First-principles data

Compound  Symmetry  Functional  Result
AlNb4  Fmmm  DFT-r2SCAN  interband ε2 at 3 eV 17; interband ε2 at 5 eV 15
PdNiV6  Pm-3  DFT-r2SCAN  interband ε2 at 0.5 eV 123; interband ε2 at 0.75 eV 79; interband ε2 at 1 eV 63; interband ε2 at 1.25 eV 59; interband ε2 at 1.5 eV 51; interband ε2 at 2 eV 37
Rh2NbGa  I4/mmm  DFT-r2SCAN  interband ε2 at 0.5 eV 48; interband ε2 at 0.75 eV 36; interband ε2 at 1 eV 26; interband ε2 at 1.25 eV 24; interband ε2 at 1.5 eV 24; interband ε2 at 2 eV 24
NiLaSi  I41md  DFT-r2SCAN  interband ε2 at 0.5 eV 70; interband ε2 at 0.75 eV 46; interband ε2 at 1 eV 45; interband ε2 at 1.25 eV 26; interband ε2 at 1.5 eV 17; interband ε2 at 2 eV 16
Sn2InCoTe  P4/mmm  r²SCAN+rVV10  interband ε2 at 0.5 eV 7.5; interband ε2 at 0.75 eV 7.6; interband ε2 at 1 eV 11; interband ε2 at 1.25 eV 19; interband ε2 at 1.5 eV 21; interband ε2 at 2 eV 34
IrMnHf2  P4/mmm  DFT-r2SCAN  interband ε2 at 3 eV 23; interband ε2 at 5 eV 9.9
Ni9Sc5Si7  P-6  DFT-r2SCAN  interband ε2 at 0.5 eV 26; interband ε2 at 0.75 eV 33; interband ε2 at 1 eV 44; interband ε2 at 1.25 eV 41; interband ε2 at 1.5 eV 32; interband ε2 at 2 eV 20
PaCuGeO  P4/nmm  DFT-r2SCAN  interband ε2 at 3 eV 6.9; interband ε2 at 5 eV 6.8
Cu3IrMg2  R-3m  DFT-r2SCAN  interband ε2 at 3 eV 9.0; interband ε2 at 5 eV 6.8
RhLaAsF  P4/nmm  DFT-r2SCAN  interband ε2 at 3 eV 7.3; interband ε2 at 5 eV 4.7
Pd2Fe  I4/mmm  DFT-r2SCAN  interband ε2 at 3 eV 13; interband ε2 at 5 eV 5.2
AuTa3  P4/mmm  DFT-r2SCAN  interband ε2 at 0.5 eV 94; interband ε2 at 0.75 eV 46; interband ε2 at 1 eV 38; interband ε2 at 1.25 eV 40; interband ε2 at 1.5 eV 31; interband ε2 at 2 eV 18
HfRhPtIn  I-4m2  DFT-r2SCAN  interband ε2 at 0.5 eV 44; interband ε2 at 0.75 eV 31; interband ε2 at 1 eV 27; interband ε2 at 1.25 eV 23; interband ε2 at 1.5 eV 22; interband ε2 at 2 eV 25
Ni4CBi2  I4/mmm  DFT-r2SCAN  interband ε2 at 3 eV 13; interband ε2 at 5 eV 7.6
Al2AgMgY4  R-3m  DFT-r2SCAN  interband ε2 at 0.5 eV 23; interband ε2 at 0.75 eV 30; interband ε2 at 1 eV 22; interband ε2 at 1.25 eV 27; interband ε2 at 1.5 eV 28; interband ε2 at 2 eV 20
Zn5Au4Ta  P4/mmm  DFT-r2SCAN  interband ε2 at 3 eV 11; interband ε2 at 5 eV 6.4
Ta4CS5  C2/m  DFT-r2SCAN  interband ε2 at 0.5 eV 5.6; interband ε2 at 0.75 eV 5.6; interband ε2 at 1 eV 5.9; interband ε2 at 1.25 eV 7.6; interband ε2 at 1.5 eV 11; interband ε2 at 2 eV 14
RhNi2Zr5  I4/mcm  DFT-r2SCAN  interband ε2 at 3 eV 16; interband ε2 at 5 eV 9.0
PtSc6Sb2  P-62m  DFT-r2SCAN  interband ε2 at 0.5 eV 40; interband ε2 at 0.75 eV 27; interband ε2 at 1 eV 26; interband ε2 at 1.25 eV 27; interband ε2 at 1.5 eV 23; interband ε2 at 2 eV 12
AgPtMgY  F-43m  DFT-r2SCAN  interband ε2 at 3 eV 6.4; interband ε2 at 5 eV 5.0
Y2Rh3PtIn2  P3m1  DFT-r2SCAN  interband ε2 at 3 eV 11; interband ε2 at 5 eV 6.9
Au4Y  I4/m  DFT-r2SCAN  interband ε2 at 3 eV 10; interband ε2 at 5 eV 7.3
RhFe3Nb2  P63/mmc  DFT-r2SCAN  interband ε2 at 3 eV 21; interband ε2 at 5 eV 9.5
ZnRu2NiSc4  R-3m  DFT-r2SCAN  interband ε2 at 0.5 eV 84; interband ε2 at 0.75 eV 53; interband ε2 at 1 eV 47; interband ε2 at 1.25 eV 29; interband ε2 at 1.5 eV 15; interband ε2 at 2 eV 11